Calculated properties

compound; case; theory; remark; number of contacts per unit area between film O and electrode Ta atoms [per nm²]; shortest O(film)–Ta(electrode) distance [angstrom]; average O–Ta contact length (O in the film, Ta in the electrode) [angstrom]; number of contacts per unit area between film Zr and electrode Ta atoms [per nm²]; shortest Zr(film)–Ta(electrode) distance [angstrom]; average Zr–Ta contact length (Zr in the film, Ta in the electrode) [angstrom]
Hf0.5Zr0.5O2 (tetragonal, P42/nmc, (100) orientation) between the Ta-terminated (111) faces of two TaN electrodes shorted together; 8 cation planes thick, ordered alloy, clamped to the polar phase's lattice, pseudocubic indices, fourfold axis in the plane along the polar phase's long axis, rock-salt TaN strained to fit the film, abrupt single-domain model, at the wider of its two interfaces; r²SCAN+rVV10; "not checked against measurements; some inner layers became distorted; an electrode reconstructed"; 22.7; 2.10; 2.20; 16.4; 2.77; 3.52